Computed values

We ran LAK on r2SCAN geometries on InAlP2 (P-4m2) with Zn on 12.5% of the Al sites (1.4×10²¹ cm⁻³) (ordered alloy, periodic array of neutral dopants, at the undoped r2SCAN lattice, no spin-orbit coupling) (remark: the same calculation in HSE06 missed its lab check) and found that its calculated carrier-induced bandgap shift at matched hole density (undoped host, uniform neutralising background) is 0.048 eV, its optical mass m_opt with the acceptors replaced by host atoms and jellium at the same hole count is 0.740 m_0 and its ħω_p (unscreened, undoped host with jellium background, equal hole density) is 1.59 eV.
We ran LAK on r2SCAN geometries on InN (space group P6_3mc) doped with 8.9×10²⁰ cm⁻³ of Sn replacing 2.78% of the In atoms (neutral dopants in a periodic supercell, undoped r2SCAN lattice parameters, without SOC) (remark: the same calculation in HSE06 missed its lab check) and found that its calculated band-gap change ΔEg for jellium electron doping of the pure host to the same carrier concentration is -0.018 eV, its optical bandgap increase of the undoped host with as many excess electrons in a homogeneous neutralizing background is 1.662 eV, its conductivity effective mass of the undoped host with an equal electron concentration in jellium is 0.413 m_0 and its intraband plasma frequency of the pure host at equal electron doping with a homogeneous neutralizing background is 1.72 eV.
We ran LAK on r2SCAN geometries on InSb (space group F-43m) doped with 4.5×10²⁰ cm⁻³ Ge occupying 3.12% of the In sublattice (neutral dopants in a periodic supercell, lattice constants fixed at the undoped r2SCAN+rVV10 values, without SOC) (remark: the same calculation in HSE06 missed its lab check) and found that its calculated band-gap change ΔEg for jellium electron doping of the pure host to the same carrier concentration is -0.006 eV.
We ran TASK on r2SCAN geometries on InGaZnO4 (space group R3m) doped with 1.4×10²¹ cm⁻³ Lu on 11.1% of the Zn sites (layered Ga/Zn ordering, periodically repeated neutral impurities, r2SCAN lattice of the pure host crystal, spin-orbit coupling not included) (remark: the same calculation in HSE06 missed its lab check) and found that its calculated band-gap change ΔEg for jellium electron doping of the pure host to the same carrier concentration is -0.034 eV, its optical bandgap increase of the undoped host with as many excess electrons in a homogeneous neutralizing background is 1.243 eV, its conductivity effective mass of the undoped host with an equal electron concentration in jellium is 0.473 m_0 and its intraband plasma frequency of the pure host at equal electron doping with a homogeneous neutralizing background is 1.99 eV.
When InAs (space group F-43m) doped with 2.8×10²⁰ cm⁻³ Ca occupying 1.56% of the In sublattice (neutral dopants in a periodic supercell, lattice constants fixed at the undoped r2SCAN+rVV10 values, without SOC) is calculated with LAK on r2SCAN geometries (remark: the same calculation in HSE06 missed its lab check), the calculated carrier-induced bandgap shift at matched hole density (undoped host, uniform neutralising background) is 0.002 eV, the increase in the optical gap ΔEg,opt (undoped host, equal hole density in jellium) is 0.242 eV, the optical mass m_opt with the acceptors replaced by host atoms and jellium at the same hole count is 0.484 m_0 and the ħω_p (unscreened, undoped host with jellium background, equal hole density) is 0.890 eV.
When InGaZnO4:V (R3m, 11.1% substitution on the Zn site, [V] = 1.4×10²¹ cm⁻³) (layered Ga/Zn ordering, periodically repeated neutral impurities, r2SCAN lattice of the pure host crystal, spin-orbit coupling not included) is calculated with HSE06 on r2SCAN geometries (remark: this method missed its lab check), the calculated band-gap change ΔEg for jellium electron doping of the pure host to the same carrier concentration is -0.130 eV, the optical bandgap increase of the undoped host with as many excess electrons in a homogeneous neutralizing background is 1.257 eV, the conductivity effective mass of the undoped host with an equal electron concentration in jellium is 0.443 m_0 and the intraband plasma frequency of the pure host at equal electron doping with a homogeneous neutralizing background is 2.06 eV.
We ran HSE06 on r2SCAN geometries on heavily bismuth-doped ZnO (P63mc, 6.25% of the zinc replaced, 2.6×10²¹ dopant atoms/cm³) (neutral dopants in a periodic supercell, undoped r2SCAN lattice parameters, without SOC) (remark: this method missed its lab check) and found that its calculated band-gap change ΔEg for jellium electron doping of the pure host to the same carrier concentration is -0.273 eV, its optical bandgap increase of the undoped host with as many excess electrons in a homogeneous neutralizing background is 1.819 eV, its conductivity effective mass of the undoped host with an equal electron concentration in jellium is 0.531 m_0 and its intraband plasma frequency of the pure host at equal electron doping with a homogeneous neutralizing background is 2.62 eV.
When InSb (space group F-43m) doped with 4.5×10²⁰ cm⁻³ Hg occupying 3.12% of the In sublattice (neutral dopants in a periodic supercell, lattice constants fixed at the undoped r2SCAN+rVV10 values, without SOC) is calculated with TASK on r2SCAN geometries (remark: the same calculation in HSE06 missed its lab check), the calculated carrier-induced bandgap shift at matched hole density (undoped host, uniform neutralising background) is 0.003 eV, the increase in the optical gap ΔEg,opt (undoped host, equal hole density in jellium) is 0.410 eV, the optical mass m_opt with the acceptors replaced by host atoms and jellium at the same hole count is 0.364 m_0 and the ħω_p (unscreened, undoped host with jellium background, equal hole density) is 1.31 eV.
When InAlP2 (P-4m2) with Be on 12.5% of the In sites (1.4×10²¹ cm⁻³) (ordered alloy, periodic array of neutral dopants, at the undoped r2SCAN lattice, no spin-orbit coupling) is calculated with TASK on r2SCAN geometries (remark: the same calculation in HSE06 missed its lab check; the band edge that is followed isn't the host's outermost in this method), the calculated carrier-induced bandgap shift at matched hole density (undoped host, uniform neutralising background) is 0.064 eV.
When GaSb:Si (F-43m, [Si] = 1.1×10²¹ cm⁻³, 6.25% of the Ga sublattice) (neutral dopants in a periodic supercell, lattice constants fixed at the undoped r2SCAN+rVV10 values, without SOC) is calculated with r²SCAN (remark: the same calculation in HSE06 missed its lab check), the calculated band-gap change ΔEg for jellium electron doping of the pure host to the same carrier concentration is 0.000 eV.
When GaSb (space group F-43m) doped with 2.7×10²⁰ cm⁻³ Si occupying 1.56% of the Ga sublattice (neutral dopants in a periodic supercell, lattice constants fixed at the undoped r2SCAN+rVV10 values, without SOC) is calculated with LAK on r2SCAN geometries (remark: the same calculation in HSE06 missed its lab check), the calculated band-gap change ΔEg for jellium electron doping of the pure host to the same carrier concentration is -0.003 eV.
When ZnSe (space group F-43m) doped with 3.4×10²⁰ cm⁻³ N occupying 1.56% of the Se sublattice (neutral dopants in a periodic supercell, undoped r2SCAN lattice parameters, without SOC) is calculated with TASK on r2SCAN geometries (remark: the same calculation in HSE06 missed its lab check), the calculated carrier-induced bandgap shift at matched hole density (undoped host, uniform neutralising background) is 0.012 eV, the increase in the optical gap ΔEg,opt (undoped host, equal hole density in jellium) is 0.184 eV, the optical mass m_opt with the acceptors replaced by host atoms and jellium at the same hole count is 0.682 m_0 and the ħω_p (unscreened, undoped host with jellium background, equal hole density) is 0.833 eV.
We ran HSE06 on r2SCAN geometries on bulk Si (Fd-3m) containing In_Si defects at a site fraction of 0.781% (3.9×10²⁰ cm⁻³) (neutral dopants in a periodic supercell, undoped r2SCAN lattice parameters, without SOC) (remark: this method missed its lab check) and found that its calculated carrier-induced bandgap shift at matched hole density (undoped host, uniform neutralising background) is -0.006 eV, its optical mass m_opt with the acceptors replaced by host atoms and jellium at the same hole count is 0.348 m_0 and its ħω_p (unscreened, undoped host with jellium background, equal hole density) is 1.24 eV.
When AlP (space group F-43m) doped with 3.8×10²⁰ cm⁻³ Be occupying 1.56% of the Al sublattice (neutral dopants in a periodic supercell, undoped r2SCAN lattice parameters, without SOC) is calculated with TASK on r2SCAN geometries (remark: the same calculation in HSE06 missed its lab check), the calculated carrier-induced bandgap shift at matched hole density (undoped host, uniform neutralising background) is 0.015 eV, the optical mass m_opt with the acceptors replaced by host atoms and jellium at the same hole count is 0.620 m_0 and the ħω_p (unscreened, undoped host with jellium background, equal hole density) is 0.920 eV.
When AlP (F-43m) with Zn on 6.25% of the Al sites (1.5×10²¹ cm⁻³) (periodic array of neutral dopants, at the undoped r2SCAN lattice, no spin-orbit coupling) is calculated with TASK on r2SCAN geometries (remark: the same calculation in HSE06 missed its lab check), the calculated carrier-induced bandgap shift at matched hole density (undoped host, uniform neutralising background) is 0.060 eV, the optical mass m_opt with the acceptors replaced by host atoms and jellium at the same hole count is 0.658 m_0 and the ħω_p (unscreened, undoped host with jellium background, equal hole density) is 1.78 eV.
We ran LAK on r2SCAN geometries on ZnSe:Br (F-43m, [Br] = 1.4×10²¹ cm⁻³, 6.25% of the Se sublattice) (neutral dopants in a periodic supercell, undoped r2SCAN lattice parameters, without SOC) (remark: the same calculation in HSE06 missed its lab check) and found that its calculated band-gap change ΔEg for jellium electron doping of the pure host to the same carrier concentration is -0.012 eV.
We ran LAK on r2SCAN geometries on AlSb (space group F-43m) doped with 5.4×10²⁰ cm⁻³ Be occupying 3.12% of the Al sublattice (neutral dopants in a periodic supercell, lattice constants fixed at the undoped r2SCAN+rVV10 values, without SOC) (remark: the same calculation in HSE06 missed its lab check) and found that its calculated carrier-induced bandgap shift at matched hole density (undoped host, uniform neutralising background) is 0.014 eV, its optical mass m_opt with the acceptors replaced by host atoms and jellium at the same hole count is 0.422 m_0 and its ħω_p (unscreened, undoped host with jellium background, equal hole density) is 1.32 eV.
When substitutionally Hf-doped MgZnO2 (Pmc21), Hf_Mg on 3.12% of the Mg sites, 6.6×10²⁰ cm⁻³ (ordered alloy supercell, periodic charge-neutral doping, pristine r2SCAN lattice constants, SOC not included) is calculated with TASK on r2SCAN geometries (remark: the same calculation in HSE06 missed its lab check), the calculated band-gap change ΔEg for jellium electron doping of the pure host to the same carrier concentration is -0.094 eV, the optical bandgap increase of the undoped host with as many excess electrons in a homogeneous neutralizing background is 0.950 eV, the conductivity effective mass of the undoped host with an equal electron concentration in jellium is 0.511 m_0 and the intraband plasma frequency of the pure host at equal electron doping with a homogeneous neutralizing background is 1.89 eV.
When substitutionally Si-doped MgZnO2 (Pmc21), Si_Mg on 3.12% of the Mg sites, 6.6×10²⁰ cm⁻³ (ordered alloy supercell, periodic charge-neutral doping, pristine r2SCAN lattice constants, SOC not included) is calculated with r²SCAN (remark: the same calculation in HSE06 missed its lab check), the calculated band-gap change ΔEg for jellium electron doping of the pure host to the same carrier concentration is -0.030 eV, the optical bandgap increase of the undoped host with as many excess electrons in a homogeneous neutralizing background is 1.085 eV, the conductivity effective mass of the undoped host with an equal electron concentration in jellium is 0.504 m_0 and the intraband plasma frequency of the pure host at equal electron doping with a homogeneous neutralizing background is 1.90 eV.
We ran r²SCAN on ZnSe (space group F-43m) doped with 3.4×10²⁰ cm⁻³ Br occupying 1.56% of the Se sublattice (neutral dopants in a periodic supercell, undoped r2SCAN lattice parameters, without SOC) (remark: the same calculation in HSE06 missed its lab check) and found that its calculated band-gap change ΔEg for jellium electron doping of the pure host to the same carrier concentration is -0.008 eV, its optical bandgap increase of the undoped host with as many excess electrons in a homogeneous neutralizing background is 0.947 eV, its conductivity effective mass of the undoped host with an equal electron concentration in jellium is 0.300 m_0 and its intraband plasma frequency of the pure host at equal electron doping with a homogeneous neutralizing background is 1.26 eV.
When ZnTe (space group F-43m) doped with 5.6×10²⁰ cm⁻³ Cl occupying 3.12% of the Te sublattice (neutral dopants in a periodic supercell, lattice constants fixed at the undoped r2SCAN+rVV10 values, without SOC) is calculated with TASK on r2SCAN geometries (remark: the same calculation in HSE06 missed its lab check), the calculated band-gap change ΔEg for jellium electron doping of the pure host to the same carrier concentration is -0.024 eV, the optical bandgap increase of the undoped host with as many excess electrons in a homogeneous neutralizing background is 0.506 eV, the conductivity effective mass of the undoped host with an equal electron concentration in jellium is 0.269 m_0 and the intraband plasma frequency of the pure host at equal electron doping with a homogeneous neutralizing background is 1.69 eV.
When InGaZnO4 (space group R3m) doped with 1.4×10²¹ cm⁻³ B on 11.1% of the Zn sites (crystalline, Ga and Zn in distinct layers, ordered neutral dopants, lattice constants fixed at pristine r2SCAN values, dopant site symmetry m, SOC neglected) is calculated with HSE06 on r2SCAN geometries (remark: this method missed its lab check; another form is close in energy, and other methods may prefer it), the calculated band-gap change ΔEg for jellium electron doping of the pure host to the same carrier concentration is -0.130 eV, the optical bandgap increase of the undoped host with as many excess electrons in a homogeneous neutralizing background is 1.257 eV, the conductivity effective mass of the undoped host with an equal electron concentration in jellium is 0.443 m_0 and the intraband plasma frequency of the pure host at equal electron doping with a homogeneous neutralizing background is 2.06 eV.
When ZnTe (space group F-43m) doped with 5.6×10²⁰ cm⁻³ Na occupying 3.12% of the Zn sublattice (neutral dopants in a periodic supercell, lattice constants fixed at the undoped r2SCAN+rVV10 values, without SOC) is calculated with r²SCAN (remark: the same calculation in HSE06 missed its lab check), the calculated carrier-induced bandgap shift at matched hole density (undoped host, uniform neutralising background) is 0.010 eV, the increase in the optical gap ΔEg,opt (undoped host, equal hole density in jellium) is 0.300 eV, the optical mass m_opt with the acceptors replaced by host atoms and jellium at the same hole count is 0.525 m_0 and the ħω_p (unscreened, undoped host with jellium background, equal hole density) is 1.21 eV.
We ran r²SCAN on SiGe (space group F-43m) doped with 3.7×10²⁰ cm⁻³ Be occupying 1.56% of the Si sublattice (ordered alloy supercell, periodic charge-neutral doping, pristine r2SCAN lattice constants, SOC not included) (remark: the same calculation in HSE06 missed its lab check) and found that its calculated carrier-induced bandgap shift at matched hole density (undoped host, uniform neutralising background) is 0.016 eV, its optical mass m_opt with the acceptors replaced by host atoms and jellium at the same hole count is 0.318 m_0 and its ħω_p (unscreened, undoped host with jellium background, equal hole density) is 1.78 eV.
We ran TASK on r2SCAN geometries on SiGe:Mg (F-43m, [Mg] = 1.5×10²¹ cm⁻³, 6.25% of the Ge sublattice) (ordered alloy supercell, periodic charge-neutral doping, pristine r2SCAN lattice constants, SOC not included) (remark: the same calculation in HSE06 missed its lab check) and found that its calculated carrier-induced bandgap shift at matched hole density (undoped host, uniform neutralising background) is 0.070 eV, its optical mass m_opt with the acceptors replaced by host atoms and jellium at the same hole count is 0.367 m_0 and its ħω_p (unscreened, undoped host with jellium background, equal hole density) is 3.32 eV.
We ran HSE06 on r2SCAN geometries on InGaZnO4 (space group R3m) doped with 3.1×10²¹ cm⁻³ Sb on 25% of the Zn sites (crystal with Ga and Zn in separate layers, ordered array of neutral dopants, lattice fixed at undoped r2SCAN, site symmetry 1, no SOC) (remark: this method missed its lab check; the host is distorted throughout the cell; another form is close in energy, and other methods may prefer it) and found that its calculated band-gap change ΔEg for jellium electron doping of the pure host to the same carrier concentration is -0.244 eV, its optical bandgap increase of the undoped host with as many excess electrons in a homogeneous neutralizing background is 1.878 eV, its conductivity effective mass of the undoped host with an equal electron concentration in jellium is 0.610 m_0 and its intraband plasma frequency of the pure host at equal electron doping with a homogeneous neutralizing background is 2.63 eV.
When I_Se-doped wurtzite CdSe (P63mc, 6.25% of Se sites, 1.1×10²¹ cm⁻³) (neutral dopants in a periodic supercell, lattice constants fixed at the undoped r2SCAN+rVV10 values, without SOC) is calculated with HSE06 on r2SCAN geometries (remark: this method missed its lab check), the calculated band-gap change ΔEg for jellium electron doping of the pure host to the same carrier concentration is -0.128 eV, the optical bandgap increase of the undoped host with as many excess electrons in a homogeneous neutralizing background is 1.534 eV, the conductivity effective mass of the undoped host with an equal electron concentration in jellium is 0.433 m_0 and the intraband plasma frequency of the pure host at equal electron doping with a homogeneous neutralizing background is 1.87 eV.
When AlSb (F-43m) with Ge on 6.25% of the Sb sites (1.1×10²¹ cm⁻³) (periodic array of neutral dopants, at the undoped r2SCAN+rVV10 lattice, no spin-orbit coupling) is calculated with LAK on r2SCAN geometries (remark: the same calculation in HSE06 missed its lab check), the calculated carrier-induced bandgap shift at matched hole density (undoped host, uniform neutralising background) is 0.028 eV, the optical mass m_opt with the acceptors replaced by host atoms and jellium at the same hole count is 0.449 m_0 and the ħω_p (unscreened, undoped host with jellium background, equal hole density) is 1.81 eV.
When bulk Ge (Fd-3m) containing Be_Ge defects at a site fraction of 0.781% (3.4×10²⁰ cm⁻³) (non-SOC calculation, ordered array of neutral impurities, host at its undoped r2SCAN lattice constants, conduction band edge defined at L) is calculated with LAK on r2SCAN geometries (remark: the same calculation in HSE06 missed its lab check), the calculated carrier-induced bandgap shift at matched hole density (undoped host, uniform neutralising background) is 0.003 eV, the increase in the optical gap ΔEg,opt (undoped host, equal hole density in jellium) is 0.581 eV, the optical mass m_opt with the acceptors replaced by host atoms and jellium at the same hole count is 0.297 m_0 and the ħω_p (unscreened, undoped host with jellium background, equal hole density) is 1.78 eV.
When GaSb (space group F-43m) doped with 2.7×10²⁰ cm⁻³ Ge occupying 1.56% of the Ga sublattice (neutral dopants in a periodic supercell, lattice constants fixed at the undoped r2SCAN+rVV10 values, without SOC) is calculated with TASK on r2SCAN geometries (remark: the same calculation in HSE06 missed its lab check), the calculated band-gap change ΔEg for jellium electron doping of the pure host to the same carrier concentration is -0.001 eV.
When cubic SrTiO3 (Pm-3m) doped with F on 4.17% of the O sites (2.1×10²¹ cm⁻³) (neutral dopants in a periodic supercell, undoped r2SCAN lattice parameters, without SOC) is calculated with LAK on r2SCAN geometries (remark: the same calculation in HSE06 missed its lab check; forms that distort the whole host were lower), the calculated band-gap change ΔEg for jellium electron doping of the pure host to the same carrier concentration is 0.181 eV, the conductivity effective mass of the undoped host with an equal electron concentration in jellium is 0.824 m_0 and the intraband plasma frequency of the pure host at equal electron doping with a homogeneous neutralizing background is 1.87 eV.
We ran HSE06 on r2SCAN geometries on rutile GeO2 (P42/mnm) containing 1.5×10²¹ cm⁻³ substitutional Sb on Ge sites (4.17% site fraction) (neutral dopants in a periodic supercell, undoped r2SCAN lattice parameters, without SOC) (remark: this method missed its lab check) and found that its calculated band-gap change ΔEg for jellium electron doping of the pure host to the same carrier concentration is -0.132 eV, its optical bandgap increase of the undoped host with as many excess electrons in a homogeneous neutralizing background is 1.462 eV, its conductivity effective mass of the undoped host with an equal electron concentration in jellium is 0.455 m_0 and its intraband plasma frequency of the pure host at equal electron doping with a homogeneous neutralizing background is 2.13 eV.